First-principles data

DFT (r2SCAN) predicts that Fe on Li's site in ferroelectric LiTaO3 (space group R3c) has a Bader charge of the Fe atom (defect charge +4) of 1.98 e, a Bader charge of the Fe atom (defect charge +2) of 1.87 e, a Bader charge of the Fe atom (defect charge +1) of 1.50 e, a Bader charge of the Fe atom (defect charge 0) of 1.20 e and a Bader charge of the Fe atom (defect charge -1) of 1.04 e. DFT (r2SCAN) predicts that interstitial Fe in α-quartz GeO2 (space group P3121) (remark: this charge state isn't settled) has a Bader charge of the Fe atom (defect charge -1) of 1.05 e. DFT (r2SCAN) predicts that interstitial Fe in InAl3As4 (space group P-43m) (an ordered alloy) has a Bader charge of the Fe atom (defect charge +2) of 0.66 e, a Bader charge of the Fe atom (defect charge +1) of 0.32 e and a Bader charge of the Fe atom (defect charge 0) of -0.19 e.